Computed values

Q: What does DD-PBE0 on HSE06 geometries give for the Ca-S pair (Ca$_{Al}$–S$_{N}$) in wurtzite AlN (charge +1, spin 1/2, about Cs symmetry, nucleus: Al with 4 N at 1.85 to 1.97 Å, 1.97 Å from the atom with the most spin) (remark: the isotropic part lacks core polarization)?
A: The isotropic hyperfine parameter a for ²⁷Al is -17.8 MHz and the ²⁷Al anisotropic hyperfine constant b (A∥ = a + 2b) is 0.79 MHz.